At the HSE level, hole carriers in CsSmS₂ (No. 194) shows a S (600 K, doping 1e+18 cm⁻³) of 714 μV/K, a S (600 K, doping 1e+19 cm⁻³) of 516 μV/K, a S (600 K, doping 1e+20 cm⁻³) of 319 μV/K and a S (600 K, doping 1e+21 cm⁻³) of 141 μV/K.
At the HSE06 with spin–orbit coupling level, hole carriers in Ti₂GeO₆ (No. 136) shows a S (600 K, doping 1e+18 cm⁻³) of 654 μV/K, a S (600 K, doping 1e+19 cm⁻³) of 456 μV/K, a S (600 K, doping 1e+20 cm⁻³) of 262 μV/K and a S (600 K, doping 1e+21 cm⁻³) of 95 μV/K.
At the HSE06 with spin–orbit coupling level, hole carriers in KNaTeO₃·3H₂O (No. 159) shows a S (600 K, doping 1e+18 cm⁻³) of 784 μV/K, a S (600 K, doping 1e+19 cm⁻³) of 585 μV/K, a S (600 K, doping 1e+20 cm⁻³) of 386 μV/K and a S (600 K, doping 1e+21 cm⁻³) of 182 μV/K.
At the HSE06 with spin–orbit coupling level, electrons in InSe3 (P1) shows a S (600 K, doping 1e+18 cm⁻³) of -501 μV/K, a S (600 K, doping 1e+19 cm⁻³) of -309 μV/K, a S (600 K, doping 1e+20 cm⁻³) of -146 μV/K and a S (600 K, doping 1e+21 cm⁻³) of -38 μV/K.
According to r2SCAN with spin–orbit coupling, holes in Tl2CO3 (C2/m) has a S (600 K, doping 1e+18 cm⁻³) of 736 μV/K, a S (600 K, doping 1e+19 cm⁻³) of 537 μV/K, a S (600 K, doping 1e+20 cm⁻³) of 340 μV/K and a S (600 K, doping 1e+21 cm⁻³) of 156 μV/K.
At the HSE06 with spin–orbit coupling level, electron transport in ZrP₂O₆F₂ (No. 164) shows a S (600 K, doping 1e+18 cm⁻³) of -646 μV/K, a S (600 K, doping 1e+19 cm⁻³) of -448 μV/K, a S (600 K, doping 1e+20 cm⁻³) of -253 μV/K and a S (600 K, doping 1e+21 cm⁻³) of -79 μV/K.
At the r2SCAN with spin–orbit coupling level, hole carriers in BiCuMo₂O₈ (No. 1) (remark: The undoped crystal's own electrons and holes change the coefficient by 10 μV/K or more up to 10¹⁸ per cm³ at 600 K and up to 10²⁰ at 900 K, and the second set's often at heavier doping and lower temperature too. Those values, of which some even have their sign reversed, hang on the gap, and on giving electrons and holes the same relaxation time. r2SCAN usually makes a gap too narrow. HSE06 gives these bands a gap of 1.65 eV; The holes are so heavy that they may hop rather than move in bands, which the calculation assumes) shows a S (600 K, doping 1e+18 cm⁻³) of 612 μV/K, a S (600 K, doping 1e+19 cm⁻³) of 574 μV/K, a S (600 K, doping 1e+20 cm⁻³) of 377 μV/K and a S (600 K, doping 1e+21 cm⁻³) of 176 μV/K.
According to r2SCAN with spin–orbit coupling, electron transport in CoPSe (No. 14) (remark: The undoped crystal's own electrons and holes change the coefficient by 10 μV/K or more up to 10¹⁸ per cm³ at 300 K, up to 10¹⁹ at 600 K and up to 10²⁰ at 900 K, and the second set's often at heavier doping and lower temperature too. Those values, of which some even have their sign reversed, hang on the gap, and on giving electrons and holes the same relaxation time. r2SCAN usually makes a gap too narrow. HSE06 gives these bands a gap of 0.92 eV) has a S (600 K, doping 1e+18 cm⁻³) of 114 μV/K, a S (600 K, doping 1e+19 cm⁻³) of -127 μV/K, a S (600 K, doping 1e+20 cm⁻³) of -281 μV/K and a S (600 K, doping 1e+21 cm⁻³) of -131 μV/K.